At the DFT-PBEsol level, a (10-10)-oriented Al2Fe3Ge surface (space group P63/mmc) (12.6 Å film) shows a total magnetic moment per atom of 0.78 μB/atom.

According to r²SCAN+SOC, the point defect Ti_{Al} in Al12W (space group Im-3) (4.17% Ti) has a N(E) within ~0.4 eV of E_F of 0.369 states/eV per atom.

At the DFT-HSE06 level, a (010)-oriented BeMgSe2 surface (space group Cm) (7.7 Å film) shows a conduction band minimum below the vacuum level of 2.73 eV.

According to DFT-PBEsol, Zr substituting for Ta (next to 12 Mn, 3 Ta and 1 Ti) in TiTa3Mn8 (space group P3m1) (1 in 9) has a N(E) within ~0.4 eV of E_F of 1.392 states/eV per atom, a spin polarization ratio near the Fermi energy of 1.02 % and a largest atomic spin magnetic moment of 0.370 Bohr magnetons.

According to DFT-HSE06, B substituting for Ge in Ag2GeS3 (space group Cmc21) (1 in 6) (remark: doubtful: it includes the strain energy of another functional's geometry) has a ΔE_sub of 1.22 eV.

At the DFT-PBEsol level, the point defect Zr_{Sc} (site 2 of 2) in Al2InSc2N5 (space group I4mm) (1 in 10) (remark: doubtful) shows a total spin moment m_s of the cell of 0.329 Bohr magnetons and a largest atomic spin magnetic moment of 0.051 Bohr magnetons.

At the DFT-r2SCAN level, a (10-10)-oriented Rh3MgCa2 surface (space group P63/mmc) (9.5 Å film) shows an avg. NN distance r_NN of 2.725 Å, a vertical distance between the film's topmost and bottommost nuclei of 8.131 Å and a minimum atomic pair distance r_min of 2.575 Å.

According to DFT-HSE06, a (010)-oriented PdK2S2 surface (space group Cmc21) (22.9 Å film) has a computed min. direct gap of 1.810 eV.

According to DFT-r2SCAN, the point defect Mn_{Cu} in Al4CuMo (space group P4/mmm) (1 in 4) has a N(E) within ~0.4 eV of E_F of 0.498 states/eV per atom, a spin polarization ratio near the Fermi energy of -6.18 %, a total spin moment m_s of the cell of 4.894 Bohr magnetons and a largest atomic spin magnetic moment of 3.229 Bohr magnetons.

According to DFT-PBEsol, a (010)-oriented Cr2W3V3 surface (space group Immm) (4.3 Å film) has an electron work function of 4.74 eV.

According to PBEsol+D3(BJ), the point defect Zn_{Li} (4-fold site) in Li3K2I5 (space group C2/m) (1 in 9) has a computed widest gap in the density of states around E_F of 2.100 eV and a computed gap between the highest occupied and lowest unoccupied levels of 0.307 eV.

According to DFT-PBEsol, the neutral point defect V_{Cd} (site 4 of 5) in ZnCd5STe5 (space group P3m1) (36-atom cell, from the pure elements) has an E_form of 2.72 eV.